r²SCAN+rVV10 gives monoclinic ordered SiTe₀.₅S₁.₅ (space group No. 4) a B_0 of 16 GPa.